anorpiment (arsenic trisulfide) / r2SCAN+rVV10 / average phonon frequency of the As atoms 168 cm^-1 / average phonon frequency of the S atoms 235 cm^-1
Mg2In2SeS4 [P-3m1, No. 164], T = 600 K / r2SCAN+rVV10 / phonon frequency at 50% of cumulative κ_lat (grain size 100 nm) 69 cm^-1 / phonon frequency at 90% of cumulative κ_lat (grain size 100 nm) 116 cm^-1
YAs3O9 [Cc, No. 9] / HSE06 / electronic contribution to the dielectric constant 2.66 / refractive index 1.63 / birefringence magnitude 0.031 / normal-incidence reflectivity from ε_∞ 0.057 / α_e 18.0 Å³ per formula unit
CaNiPt3O8 [R-3m, No. 166] / r2SCAN+U / nearest-neighbour Pt–O distance 2.03 angstrom / nearest-neighbour Ni–O distance 2.11 angstrom / nearest-neighbour Ca–O distance 2.41 angstrom
Y3Fe2Al3O12 garnet, T = 600 K / r2SCAN+U / cubic anharmonic force as a percentage of the harmonic force at classical thermal displacements 20 / Γ_4ph as a percentage of Γ_total for heat-carrying phonons 6 / coherence contribution to lattice thermal conductivity in percent 32
LaScSi [I4/mmm, No. 139] / r²SCAN / root-mean-square displacement of La along one axis at 298 K 0.085 angstrom / root-mean-square displacement of Sc along one axis at 298 K 0.097 angstrom / root-mean-square displacement of Si along one axis at 298 K 0.088 angstrom
BaGeS2 [P21/c, No. 14], n-type conduction / r2SCAN + SOC / 300 K Seebeck coefficient when doped to 1e+18 carriers per cubic centimeter -542 μV K⁻¹ / 300 K Seebeck coefficient when doped to 1e+19 carriers per cubic centimeter -346 μV K⁻¹ / 300 K Seebeck coefficient when doped to 1e+20 carriers per cubic centimeter -168 μV K⁻¹ / 300 K Seebeck coefficient when doped to 1e+21 carriers per cubic centimeter -67 μV K⁻¹
Ag2VO2(AsO4) [P-1, No. 2] / r²SCAN / isochoric specific heat capacity (298 K) 0.435 J/g·K
cubic cadmium peroxide / r²SCAN / electronic contribution to the dielectric constant 3.90 / ionic dielectric constant 5.31 / refractive index 1.97 / birefringence magnitude 0.000 / normal-incidence reflectivity from ε_∞ 0.107 / α_e 4.40 Å³ per formula unit
fluorcaphite (SrCa4(PO4)3F), T = 300 K / r²SCAN / cubic anharmonic force as a percentage of the harmonic force at classical thermal displacements 13 / Γ_4ph as a percentage of Γ_total for heat-carrying phonons 21 / coherence contribution to lattice thermal conductivity in percent 43
CrSi2-type HfSn2 / r²SCAN / a-axis plasma energy 4.8 eV / ħω_p,c 4.4 eV
Ca3MoN4 [Pmn21, No. 31] / r²SCAN / spontaneous polarisation 65.3 μC cm⁻² / barrier height for polarisation switching, upper bound 135 meV atom⁻¹ / upper bound on the polar well depth 135 meV atom⁻¹ / upper limit of the intrinsic coercive field 36.0 MV/cm / energy difference ΔE (non-polar reference minus polar structure) 135 meV atom⁻¹